First-principles data

* Hf<sub>4</sub>SnS<sub>3</sub>Se<sub>7</sub> [P3m1, no. 156]: HSE06+D3 unit-cell edge length a 3.711 angstrom, c-axis length 31.30 angstrom, crystallographic density D<sub>x</sub> 6.588 g/cc, avg. NN distance r<sub>NN</sub> 2.617 angstrom, minimum distance from S to its nearest neighbors 2.541 angstrom, longest S bond length in the first coordination shell 2.579 angstrom